{"formula": "GaGeY", "sg": "P3m1, no. 156", "case": "point defect V_Y⁰, 24-atom cell", "xc": "DFT-HSE06", "density of states within about 0.4 eV of the Fermi level [states/eV per atom]": 0.237}
{"formula": "alpha-As2Te3", "sg": "C2/m", "case": "V substituting for As (6-fold site), 1 in 12", "xc": "DFT-HSE06", "remark": "doubtful: it includes the strain energy of another functional's geometry", "substitution energy [eV]": -2.02}
{"formula": "Ag2GeS2Te", "sg": "Imm2, no. 44", "xc": "optB88-vdW", "remark": "doubtful: the gap is so narrow that the bands may be crossed or inverted", "calculated band gap [eV]": 0.07}
{"formula": "(11-20)-oriented ordered Ta1.5Nb0.5CN surface", "sg": "P-6m2, no. 187", "case": "4.5 Å film", "xc": "DFT-HSE06", "remark": "doubtful: it includes the strain energy of another functional's geometry", "surface energy [J/m²]": 3.10}